According to MS-B86bl, Cu4Ag4Ge in I4/mmm has an energy of formation of 0.10 eV/atom.
According to r²SCAN, triclinic Ta4W4TiRu in P-1 has an energy of formation of -0.13 eV/atom.
At the HSE06 level, orthorhombic TiWAl in Cmcm shows an energy of formation of -0.15 eV/atom.
At the GGA-PBEsol level, trigonal Ba2MgO3 in P-3m1 shows an energy of formation of -2.38 eV/atom.
According to HSE06, Ba2CaPbS4 in P2/m (remark: doubtful: it includes the strain energy of another functional's geometry) has an energy of formation of -1.83 eV/atom.
According to GGA-PBEsol, Y2Sc2AlN5 in Immm has an energy of formation of -1.64 eV/atom.
According to LDA, cubic ScIn3N4 in P-43m (remark: doubtful: it includes the strain energy of another functional's geometry) has an energy of formation of -0.58 eV/atom.
According to GGA-PBEsol, orthorhombic Ga5AlP4Sb2 in Pmm2 has an energy of formation of -0.29 eV/atom.
According to LDA, trigonal LiMn3S4F2 in P-3m1 (remark: doubtful: it includes the strain energy of another functional's geometry) has an energy of formation of -1.18 eV/atom.
At the r²SCAN level, CsRbSF6 in P3m1 shows an energy of formation of -2.26 eV/atom.
At the HSE06 level, orthorhombic TaZr3CN3 in Pmm2 shows an energy of formation of -1.51 eV/atom.
At the r2SCAN+rVV10 level, monoclinic CaMnSe2O8 in C2/m shows an energy of formation of -1.54 eV/atom.
According to vdW-DF-C09, triclinic Cu2CdGeSe2S2 in P1 has an energy of formation of -0.39 eV/atom.
According to GGA-PBEsol, orthorhombic ReCoB2 in Amm2 has an energy of formation of -0.30 eV/atom.
At the HSE06 level, Zr3AgZn2 in P4/mmm shows an energy of formation of -0.17 eV/atom.
At the r2SCAN+SOC level, rhombohedral In2Al3P3As2 in R3m (remark: doubtful: it includes the strain energy of another functional's geometry) shows an energy of formation of -0.54 eV/atom.